{"formula": "amorphous ternary oxide containing indium and gallium in a mole ratio of 1 to 5", "case": "O atom (bonded to 3 Ga; 3.96 Å from the defect) at an O vacancy (charge 0; the missing O was bonded to 1 In and 2 Ga; nearest metals Ga at 1.3 Å, Ga at 1.4 Å, In at 2.6 Å, Ga at 3.3 Å and In at 3.7 Å)", "xc": "LAK on r2SCAN geometries", "remark": "such values missed their lab check; a learned potential made the glass", "C_Q(¹⁷O) [MHz]": 5.38}
{"formula": "α-cristobalite SiO₂(101) surface with 4.9 single silanol groups per nm²", "case": "band of the Si-O stretch of O bonded to Hf and Si (mixed with the bend of OH bonded to Hf and Si; one mode per cell) at the reacting site after the step O-HfCl2(OH)* + H2O → O-HfCl(OH)2* + HCl (earlier: HfCl4 binds at O-H and loses Cl as HCl, then H2O replaces the grafted group's Cl with OH, releasing HCl), in-plane cell area of 1.6 nm²", "xc": "rev-vdW-DF2", "remark": "such values missed their lab check in r2SCAN+rVV10; the product may have lower forms", "ν̃_harm [cm^-1]": 991}
{"formula": "In-Ga-Zn oxide (amorphous, 4:1:1 metal atomic ratio)", "case": "Zn atom (bonded to 4 O at 1.88 to 2.05 Å), pristine, quenched model 7", "xc": "r2SCAN meta-GGA", "remark": "such values missed their lab check; a learned potential made the glass", "⁶⁷Zn quadrupolar coupling constant C_Q [MHz]": 21.5, "quadrupolar asymmetry": 0.39}
{"formula": "tetragonal MoSi₂ (molybdenum silicide)", "sg": "I4/mmm", "case": "neutral Si vacancy, Δμ_Si = 0 relative to the pure element", "xc": "PBEsol on rescaled r2SCAN geometries", "remark": "not checked against measurements; vacancy energies converge slowly with the cell's size in this crystal", "formation enthalpy [eV]": 2.59}
{"formula": "reaction TaH2Cp2* → TaH2(Cp)* + (Cp)* on N-terminated ε-TaN(10-11)", "xc": "harmonic transition-state theory on optB88-vdW//rev-vdW-DF2", "remark": "the same calculation in rev-vdW-DF2 missed its lab check on barriers; an adsorbate's ring lies on the surface, and has nearly left its metal", "log10 of the rate constant of the forward reaction in s⁻¹ at 200 °C": 10.0, "log10 of the rate constant of the forward reaction in s⁻¹ at 300 °C": 10.6, "log10 of the rate constant of the forward reaction in s⁻¹ at 400 °C": 11.1}
{"formula": "clean wz-ZnO(10-10) surface", "case": "ordered monolayer of the thiol C7H8S (R-SH → RS* + H*, R = benzyl, H* on a surface anion), coverage 2.98 molecules nm⁻², 1 per surface cell", "xc": "optB88-vdW on rev-vdW-DF2 geometries", "remark": "not checked against measurements", "reaction energy per molecule relative to the uncoated surface and gas-phase molecules (negative = favorable) [eV]": -2.50}
{"formula": "clean (110)-oriented molybdenum surface", "case": "one impact of a neutral 50 eV Ar atom, normal impact on a slab at 0 K, aimed 0.1 Å off center in the widest gap between top atoms, with top Mo atoms 1.56 and 1.72 Å off the incident axis, signed depth from the topmost host atom, negative outward", "xc": "r2SCAN molecular dynamics", "remark": "one trajectory, not a mean", "projectile kinetic energy at 27.9 fs [eV]": 24.07, "projectile kinetic energy at 34.1 fs [eV]": 17.50, "projectile kinetic energy at 38.5 fs [eV]": 3.46, "projectile kinetic energy at 66.8 fs [eV]": 1.48, "projectile kinetic energy at 123.9 fs [eV]": 2.84, "projectile kinetic energy at 158.3 fs [eV]": 3.04}
{"formula": "gaseous Ga(acac)2", "case": "name: bis(acetylacetonato)gallium", "xc": "G0W0@ωB97X-D3(BJ)//ωB97X-D3(BJ)", "remark": "not checked against measurements", "binding energy of occupied level 19, counted from the highest, with levels of like energy grouped [eV]": 13.9, "binding energy of occupied level 20, counted from the highest, with levels of like energy grouped [eV]": 14.0, "binding energy of occupied level 21, counted from the highest, with levels of like energy grouped [eV]": 14.2, "binding energy of occupied level 22, counted from the highest, with levels of like energy grouped [eV]": 14.4, "binding energy of occupied level 23, counted from the highest, with levels of like energy grouped [eV]": 15.0, "binding energy of occupied level 24, counted from the highest, with levels of like energy grouped [eV]": 15.1}
{"formula": "germanium vacancy close to the interface between SiO₂ and Si₀.₇₅Ge₀.₂₅(110) strained to the Si lattice constant", "case": "4.8 Å into Si₀.₇₅Ge₀.₂₅ from interface 1, local environment 1 Ge + 3 Si", "xc": "HSE06 hybrid DFT", "remark": "one site in one model; one charge is only metastable; the defect moves or rebonds away from this site; its rebonding leaves an atom further out short of a bond; not converged with the cell's size; this method missed its lab check; includes rebonding", "optical (vertical) defect level for charge -3 → -2, referenced to the valence band edge of Si₀.₇₅Ge₀.₂₅ [eV]": 0.88, "ΔQ = (Σ mi ΔR_i²)^½ between charge states -2 and -3 [amu^½ Å]": 22.1}
{"formula": "oxygen vacancy with incorporated fluorine near the interface between amorphous HfO₂ and the amorphous SiO₂ beneath it", "case": "depth in a-HfO₂ = 2.7 Å, relative to interface 1", "xc": "r2SCAN meta-GGA", "remark": "one site in one model; includes a wider rearrangement of the stack; a lower structure may be missing; not checked against measurements", "reaction energy of passivation with F₂ as the atomic reservoir, EF at midgap of amorphous HfO₂ (negative if exothermic) [eV]": -4.98, "ΔE of the reaction defect + HF → passivated defect + 1/2 H₂ at EF = midgap of amorphous HfO₂ (ΔE < 0 exothermic) [eV]": -2.17}
{"formula": "amorphous ternary oxide containing gallium and zinc in a mole ratio of 5 to 1", "case": "Ga atom (bonded to 4 O; 2.97 Å from the defect) at interstitial H (charge -1; as H on metal; nearest metals Ga at 1.6 Å, Zn at 1.9 Å, Ga at 3.0 Å, Ga at 3.2 Å and Ga at 3.2 Å)", "xc": "LAK on r2SCAN geometries", "remark": "such values missed their lab check; a learned potential made the glass; usually not the lowest form at this charge", "nuclear quadrupole coupling constant C_Q of ⁷¹Ga [MHz]": -11.6}
{"formula": "Cu substituting for Sc at the Σ3 (112)[1-10] symmetric tilt grain boundary of L1₂ Al₃Sc", "case": "boundary loaded with 0.61 solute atoms per nm²", "xc": "r2SCAN + Landauer transport", "remark": "this method missed its lab check on pure metals' clean boundaries; may not be converged", "increase in resistance-area product over the clean boundary [fΩ m²]": 0.030, "RA product [fΩ m²]": 1.81, "average probability of electron reflection [%]": 50.4, "conductance per area from the Landauer formula [×10¹⁵ S/m²]": 0.2788}
{"formula": "reaction AlH3(N(CH3)3)* → AlH2(N(CH3)3)* + H* on Al-terminated Al3Ta(110) precovered with 8.6 CH3O per nm²", "case": "in-plane cell area 1.4 nm²", "xc": "optB88-vdW//rev-vdW-DF2", "remark": "the same calculation in rev-vdW-DF2 missed its lab check on clean surfaces' barriers; the layer has a lower arrangement that the search missed; the surface itself rearranges; the layer rearranges into a higher form than its reference, and a lower one may exist; only an estimate, as no saddle converged; it binds differently on the clean surface; the clean surface's value is doubtful", "transition-state energy relative to that on the clean surface, both referenced to the gas phase [eV]": 1.32}
{"formula": "P vacancy point defect near the junction of InP(001) and In₀.₅Ga₀.₅As lattice-coherent with it in the plane", "case": "8.2 Å into the InP from interface 1, at a site bonded to 4 In, Fermi level at the VBM of In0.5Ga0.5As, against black P", "xc": "r2SCAN meta-GGA", "remark": "one site in one model; not checked against measurements", "defect formation energy E_f for q = +1 [eV]": 2.59, "defect formation energy E_f for q = 0 [eV]": 2.99, "defect formation energy E_f for q = -1 [eV]": 3.25}
{"formula": "Si0.5Ge0.5(100)-(2×1), with one H on each dimer atom, then modified (added O: 3.3 per nm²)", "case": "recoil ejection of O from the surface, kick along the outward normal to the O atom, which has 2 O-Si bonds to the surface and lies 1.36 Å below the highest atom, 1.22 nm² cell at 0 K, one trajectory after a recoil of 12.35 eV", "xc": "r2SCAN molecular dynamics", "increase in potential energy at t = 4.53 fs [eV]": 1.79, "increase in potential energy at t = 9.65 fs [eV]": 4.53, "increase in potential energy at t = 14.75 fs [eV]": 6.30, "increase in potential energy at t = 22.11 fs [eV]": 7.77, "increase in potential energy at t = 30.63 fs [eV]": 8.39, "increase in potential energy at t = 42.92 fs [eV]": 9.18}
{"formula": "gaseous Hmmp", "case": "name: 1-methoxy-2-methyl-2-propanol", "xc": "binary-encounter-Bethe (BEB) theory on G0W0 levels//ωB97X-D3(BJ)", "remark": "not checked against measurements", "total EI cross section (100 eV) [Å²]": 17.6, "total EI cross section (200 eV) [Å²]": 14.3, "total EI cross section (500 eV) [Å²]": 8.51, "total EI cross section (1000 eV) [Å²]": 5.19}
{"formula": "reaction CH3C(CH2)C(CH3)CH3* → dmbd* + H* on Al/Ru-terminated RuAl(110)", "case": "dmbd: 2,3-dimethylbutadiene", "xc": "r2SCAN+rVV10//rev-vdW-DF2", "remark": "the same calculation in rev-vdW-DF2 missed its lab check; the slab's lower magnetic state isn't used", "activation energy from the adsorbed reactant [eV]": 0.14}
{"formula": "monoclinic ZrO2", "sg": "P21/c", "case": "Cl on O's site, on the O site with 3 Zr neighbours at a mean 2.09 Å, net spin 0 μB at charge +3 and 1 μB at charge +2, in a metastable form at charge +2", "xc": "DD-r2SCAN", "remark": "it has rearranged away from the named sites; the same atoms are lower as another defect; one charge is never the lowest (negative U)", "charge-state transition level (3+/2+) referenced to the VBM [eV]": 0.88, "charge-state transition level (3+/2+) under the CBM [eV]": 5.13}
{"formula": "amorphous ternary oxide containing gallium and zinc in a mole ratio of 2 to 1", "case": "Ga atom (bonded to 4 O; 2.70 Å from the defect) at an O vacancy holding one H (charge -1; as H on metal; the missing O was bonded to 3 Ga; nearest metals Ga at 1.2 Å, Ga at 1.8 Å, Ga at 2.8 Å, Ga at 2.9 Å and Zn at 3.5 Å)", "xc": "HSE06 on r2SCAN geometries", "remark": "such values missed their lab check; a learned potential made the glass; metals trap two of the electrons; the sign means little, as η is near 1", "nuclear quadrupole coupling constant C_Q of ⁷¹Ga [MHz]": -14.9}
{"formula": "amorphous ternary oxide containing indium and zinc in a mole ratio of 5 to 1", "case": "in the absence of defects", "xc": "HSE06 on r2SCAN geometries", "remark": "such values missed their lab check; a learned potential made the glass", "average magnitude of the ¹⁷O quadrupole coupling constant C_Q (mean of 7 melt-quenched structures) [MHz]": 3.11, "lowest per-sample mean magnitude of the ¹⁷O nuclear quadrupole coupling constant C_Q across 7 quenched samples [MHz]": 3.01, "¹⁷O ⟨abs(C_Q)⟩ (max over 7 quenched cells) [MHz]": 3.20, "1σ spread in mean magnitude of C_Q for ¹⁷O between 7 independently quenched samples [MHz]": 0.08, "mean magnitude of the ⁶⁷Zn nuclear quadrupole coupling constant C_Q, averaged over 7 quenched samples [MHz]": 21.1, "lowest average absolute ⁶⁷Zn quadrupole coupling constant C_Q of 7 quenched models [MHz]": 18.7}
{"formula": "clean anatase TiO₂(101) surface", "case": "ordered monolayer of the carboxylic acid C5H10O2 (R-COOH → RCOO* + H*, R = butyl, H* on a surface anion)", "xc": "BEEF-vdW on rev-vdW-DF2 geometries", "remark": "not checked against measurements; a small difference, which magnifies errors", "ΔE per added molecule (2.58 → 3.45 molecules/nm², ΔE < 0 favorable) [eV]": -0.9}
{"formula": "Co(CO)₃(NO) adsorbed on Si-terminated CoSi₂(111) precovered with 5.4 N per nm²", "case": "in-plane cell area 1.12 nm²", "xc": "rev-vdW-DF2", "remark": "the surface itself rearranges; the layer rearranges into a higher form than its reference, and a lower one may exist; the layer has a lower arrangement that the search missed; may include a further rebuilding of the surface; the layer is metastable", "closest Co(ads)–Si(surf) contact [angstrom]": 2.38, "closest N(ads)–Si(surf) contact [angstrom]": 1.74, "closest O(ads)–Si(surf) contact [angstrom]": 1.69, "maximum Co-C bond length within the adsorbate [angstrom]": 1.85, "maximum C-O bond length within the adsorbate [angstrom]": 1.15, "Co–N bond length in the adsorbate [angstrom]": 1.95}
{"formula": "alpha-Al2O3", "sg": "R-3c", "case": "F on O's site next to La on Al's site, charge +1, atom: Al with 5 O at 1.80 to 1.95 Å and 1 F at 2.00 Å, 2.0 Å from the defect", "xc": "r2SCAN ΔSCF", "remark": "such values missed their lab check, which had only other elements", "Al 2p core-level shift relative to the perfect crystal [eV]": 0.74, "initial-state contribution to the Al 2p core-level shift relative to the perfect crystal [eV]": 0.71, "screening contribution to the Al 2p binding-energy shift with respect to the pristine crystal [eV]": 0.03}
{"formula": "hydroxyl-covered monoclinic HfO₂(001) with a bridging OH density of 7.6 × 10¹⁴ cm⁻²", "case": "As atom (bonded to 3 H, and to Hf of the surface) of intact adsorbed AsH3, 0.95 nm⁻² coverage", "xc": "HSE06 ΔSCF on r2SCAN+rVV10 geometries", "remark": "not checked against measurements", "As 3d5/2 core-level shift with respect to As bound to 3 H atoms in gaseous AsH₃ [eV]": -0.74}